{"formula": "CuCo", "sg": "R-3m, #166", "case": "(10-11) surface plane, t_film = 8.5 Å", "xc": "DFT-PBEsol", "calculated band-gap energy [eV]": 0.00}
{"formula": "SnSi6", "sg": "C2/m, #12", "case": "neutral Li interstitial defect (Li_{i}), 42-atom simulation cell, Sn-rich chemical potentials", "xc": "DFT-r2SCAN", "energy of formation [eV]": 0.20}
{"formula": "Tl3Cd2I7", "sg": "Pbam", "case": "(010) surface, 7.4 Å film", "xc": "DFT-PBEsol", "average nearest-neighbour interatomic distance [angstrom]": 2.966, "extent of the slab's atomic coordinates along the surface normal [angstrom]": 5.915, "minimum interatomic distance [angstrom]": 2.720}
{"formula": "La2CuGa4Al3", "sg": "P-4m2", "case": "neutral La vacancy, 30-atom cell", "xc": "DFT-r2SCAN", "average outward displacement of the defect's nearest neighbors [angstrom]": -0.025, "largest displacement of a host atom [angstrom]": 0.123}
{"formula": "Nb3In", "sg": "Pm-3n", "case": "Ag substituting for In, 1 in 8", "xc": "DFT-PBEsol", "substitution energy E_sub [eV]": 0.77}
{"formula": "WMnO4", "sg": "Cmcm, #63", "case": "neutral O vacancy (VO) (3-fold site), calculated in a cell of 36 atoms", "xc": "DFT-PBEsol", "remark": "not the ground state", "total magnetic moment per cell [μ_B]": 30, "maximum spin magnetic moment on a single atom [μ_B]": 4.167}
{"formula": "NbW2Mo4", "sg": "I4mm", "case": "(100) surface, 4.7 Å film", "xc": "DFT-HSE06", "near-Fermi-level density of states (DOS, window half-width ≈ 0.2 eV) [states/eV per atom]": 0.940}
{"formula": "diamond cubic Sn", "case": "substitutional Al impurity (AlSn), dopant: Al, 12.5%", "xc": "OFR2", "near-Fermi-level density of states (DOS, window half-width ≈ 0.4 eV) [states/eV per atom]": 0.395}
{"formula": "AlCu2PtSc4", "sg": "R-3m, #166", "xc": "DFT-PBEsol", "near-Fermi-level density of states (DOS, window half-width ≈ 0.4 eV) [states/eV per atom]": 0.673}
{"formula": "Pt3Ba8S", "sg": "R-3m, #166", "xc": "DFT-HSE06", "single-crystal elastic constant C33 [GPa]": 20.75, "single-crystal elastic constant C44 [GPa]": 3.39, "Poisson's ratio from the Hill-averaged bulk and shear moduli": 0.313}
{"formula": "V2Cu2MgO8", "sg": "C2/m, #12", "case": "P on the O site (P_{O}) (next to 2 Cu and 1 V), 1 out of 16", "xc": "DFT-PBEsol", "remark": "not the ground state", "substitution energy E_sub [eV]": 3.37}
{"formula": "Pd4SrSi2", "sg": "P42/mnm, #136", "case": "(001) surface plane, t_film = 9.4 Å", "xc": "HSE12s", "remark": "doubtful: it includes the strain energy of another functional's geometry", "surface formation energy [J m-2]": 1.33}
{"formula": "MgF2", "case": "(110) film, about 10 Å thick, with Br for the outermost F", "xc": "r2SCAN+D3(BJ)-ATM", "CBM depth below vacuum [eV]": 3.45}
{"formula": "Sn4AuAg11", "sg": "Pm, #6", "case": "well-separated dopants", "xc": "DFT-HSE06", "remark": "doubtful", "near-Fermi-level density of states (DOS, window half-width ≈ 0.4 eV) [states/eV per atom]": 0.250}
{"formula": "Sn4Ge3Si5", "sg": "Pm", "case": "neutral Si interstitial, 24-atom cell, from the pure elements", "xc": "DFT-PBEsol", "energy of formation [eV]": 2.21}
{"formula": "HfGe3Si2N8", "sg": "C2/m, #12", "case": "neutral Si antisite on the Ge site (SiGe) (6-fold site), calculated in a cell of 28 atoms", "xc": "DFT-r2SCAN", "average outward displacement of the defect's nearest neighbors [angstrom]": -0.070, "largest displacement of a host atom [angstrom]": 0.077}
{"formula": "orthorhombic Mn2Ca3O7", "sg": "Cmc21, #36", "xc": "r2SCAN+rVV10", "remark": "not the ground state", "maximum spin magnetic moment on a single atom [μ_B]": 2.571}
{"formula": "MoYN3", "sg": "P21/m, #11", "case": "(010) surface plane, t_film = 7.3 Å", "xc": "DFT-r2SCAN", "IP [eV]": 4.37}
{"formula": "CaBaSi", "sg": "Pnma, #62", "case": "(100) surface plane, t_film = 12.7 Å", "xc": "DFT-r2SCAN", "average nearest-neighbour interatomic distance [angstrom]": 3.097, "extent of the slab's atomic coordinates along the surface normal [angstrom]": 11.68, "minimum interatomic distance [angstrom]": 2.855}
{"formula": "InLa7", "sg": "Fm-3m, #225", "case": "neutral In antisite on the La site (InLa) (next to 2 In and 10 La), 32-atom simulation cell, La-rich chemical potentials", "xc": "mBEEF", "remark": "doubtful: it includes the strain energy of another functional's geometry", "energy of formation [eV]": 0.50}
{"formula": "AlFe3", "case": "thin (10-10)-oriented layer, ~9 Å thick ({10-10} of the parent hexagonal lattice), outermost Fe replaced by Ru", "xc": "DFT-r2SCAN", "net spin moment [Bohr magnetons per atom]": 1.64}
{"formula": "W4MoS10", "sg": "R3m", "case": "neutral W vacancy (site 4 of 4), 45-atom cell", "xc": "TM", "calculated E_LUMO − E_HOMO [eV]": 0.066}
{"formula": "Ag3SeF2", "sg": "Immm, #71", "case": "(010) surface plane, t_film = 7.7 Å", "xc": "DFT-r2SCAN", "surface formation energy [J m-2]": 0.37}
{"formula": "rock-salt USb", "case": "(001) surface plane, t_film = 9.1 Å", "xc": "DFT-r2SCAN", "work function Φ [eV]": 3.62}